CdSiN2 (I-42d) by PET-OMat-S (machine-learned potential) → volume 12 Å³/atom
Pb3SnC2Ge2 (Pmm2), (001) biaxial strain, ε = +0.8% by DFT-r2SCAN → volume 24 Å³/atom
In2Sc2Y3N7 (R-3m) by PET-MAD-S 1.6 (machine-learned potential) → volume 13 Å³/atom
Pt3W (Pm-3m) by rev-vdW-DF2 → volume 15 Å³/atom